compound; space group; method; heat of formation [eV atom⁻¹]
tetragonal AlGa2InAs4; I-4, No. 82; DFT (PBEsol); -0.31